rev-vdW-DF2//r2SCAN+rVV10 gives the reaction RuCp2 → Ru(C5H5)* + C5H5* (RuCp2 = bis(cyclopentadienyl)ruthenium) on amorphous HfO2 surface with an OH density of 6.7 nm⁻² (surface cell area 1.19 nm²) (remark: r2SCAN+rVV10 missed its lab check on barriers; a higher saddle may lie on the way; a lower path may exist; crowded by its periodic images; one patch of a glass that a learned potential made; the saddle covers only part of the step; the saddle may be that of another motion) an activation barrier from the adsorbed state of 2.81 eV and a saddle-point energy relative to the isolated reactants of 1.92 eV.
rev-vdW-DF2//r2SCAN+rVV10 predicts that the etch step (*N)2(*NH)SiCl + HF(g) → (*N)2(*NH)SiF + HCl(g) (HF replacing Cl) on β-Si3N4(0001) with 6.0 × 10¹⁴ NH2/cm² and 6.0 × 10¹⁴ NH/cm² (cell area 1.50 nm²) (remark: r2SCAN+rVV10 missed its lab check on barriers) has an activation energy from the adsorbed state of 1.35 eV, a ΔETS vs. isolated reactants of 0.86 eV and a ΔE‡_rev (adsorbed products → TS) of 1.71 eV.
r2SCAN+rVV10 gives the reaction PH3(g) → PH2* + H* (dissociative adsorption; PH2 goes to the Si atom and H to the Ga atom) at the two atoms of one dimer (bare Si and bare Ga) on clean Si(001)-(2×1) (2.36 nm² supercell) (remark: this method missed its lab check on barriers; the adsorbed state is at another site) an activation energy from the adsorbed state of 1.19 eV.
HSE06-D3(BJ)//r2SCAN+rVV10 gives the reaction Si-H* + SiMe3(NEt2) → Si-SiMe3* + HNEt2 (ligand exchange on a hydrogen-ended surface) on Si(100)-2×1 with both atoms of every dimer capped by a single H (1.18 nm² supercell) (remark: not checked against measurements) an activation energy from the adsorbed state of 1.15 eV, an energy of the transition state above the separated reactants of 0.45 eV, a ΔE‡_rev (adsorbed products) of 1.04 eV and an overall barrier height, largest energy difference between any state and a later, higher one, counting desorption of 1.15 eV.
HSE06-D3(BJ)//r2SCAN+rVV10 gives the reaction O-InMe2* + O3 → O-InMe(CH2-OOOH)* (oxidant's insertion; following O-H* + InMe3 → O-InMe2* + CH4; the grafted In is bonded to one O and one OH of the surface) on α-cristobalite SiO2(101) with 4.9 Q3 silanols (single Si-OH) per nm² (1.63 nm² supercell) (remark: not checked against measurements; an electron probably moves on adsorption; one determinant describes ozone poorly; the surface has already gained unpaired spins) an activation energy from the adsorbed state of 1.01 eV and an overall reaction barrier, maximum energy rise from any state to a subsequent state of 1.01 eV.
r2SCAN+rVV10 predicts that the etch step (*Ge)2Ge(OH)2 + H2O(g) + H2O(g) → (*Ge)Ge(OH)3 + *GeH + H2O(g) (H2O breaking the Ge-Ge back bond, with a second H2O as the proton's relay; once the site has reacted with 1 H2O) on Si0.5Ge0.5(100)-(2×1) with one H per dimer atom (1.22 nm² supercell) (remark: this method missed its lab check on barriers; a lower path may exist; one random arrangement of the alloy) has an activation energy from the adsorbed state of 2.19 eV, a ΔETS (relative to the separated reactants) of 1.12 eV and a barrier for the reverse step, starting from the adsorbed products of 1.38 eV.
HSE06-D3(BJ)//r2SCAN+rVV10 predicts that the reaction SiMe3(OMe) → SiMe3* + OMe* (SiMe3(OMe) = methoxytrimethylsilane) on amorphous Al2O3 surface with an OH density of 7.2 nm⁻² (surface cell area 1.11 nm²) (remark: r2SCAN+rVV10 missed its lab check on barriers; one patch of a glass that a learned potential made; the slab has a lower form) has an activation barrier from the adsorbed state of 1.12 eV and a saddle-point energy relative to the isolated reactants of -0.05 eV.
r2SCAN+rVV10 predicts that the etch step HF(g) → F (on 1 Ti) + H (on 1 C) (HF breaking its H-F bond) on clean TiC(100) surface (1.21 nm² supercell) (remark: not checked against measurements) has an activation energy from the adsorbed state of 0.02 eV, a ΔETS (relative to the separated reactants) of -0.53 eV and a backward reaction barrier of 0.75 eV.
r2SCAN+rVV10 gives the reaction Sb (second layer) + Si (top layer) → Sb (top layer) + Si (second layer) (direct exchange between the top two layers; the two bonded atoms swap places directly, with no adatom or vacancy to help) on clean Si(001)-(2×1) under −1.5% biaxial strain (2.29 nm² supercell) (remark: not checked against measurements) an activation barrier of 0.65 eV and a backward reaction barrier of 1.96 eV.
rev-vdW-DF2//r2SCAN+rVV10 predicts that the reaction H2 → H* + H* (on the surface's metal atoms) on Cu(100), with half a layer of Cl in fourfold hollows (c(2×2)) (surface cell area 1.01 nm²) (remark: r2SCAN+rVV10 missed its lab check on barriers) has an activation barrier from the adsorbed state of 1.70 eV and a saddle-point energy relative to the isolated reactants of 1.65 eV.
RPBE//r2SCAN+rVV10 gives the ligand transfer F* + SiCl4 → Cl* + SiFCl3, which hands Cl to a top Sn atom (originally bonded to 5 O and 1 F) on SnO2(110) (rutile, fluorinated, F coverage 9.3 nm⁻²) (1.29 nm² supercell) (remark: r2SCAN+rVV10 missed its lab check on barriers; sensitive to the slab's thickness) an activation energy from the adsorbed state of 1.68 eV, a ΔETS (relative to the separated reactants) of 1.97 eV, a barrier for the reverse step, starting from the adsorbed products of 2.26 eV and a maximum energy climb along the path through desorption, from any state to a later one of 1.97 eV.
optB88-vdW//r2SCAN+rVV10 predicts that the reaction [C4H9O3P]H* + RuCp2 → [C4H9O3P]Ru(C5H5)* + CpH (RuCp2 = bis(cyclopentadienyl)ruthenium) at a full inhibitor layer of butylphosphonic acid (bound by BuPO3H2 → PC4H10O3* + ½ H2; 5.6 per nm²) on clean TiN(100) surface (surface cell area 1.78 nm²) (remark: not checked against measurements; from a constrained structure, not a true saddle; its electronic state is in doubt) has an activation barrier from the adsorbed state of 9.12 eV.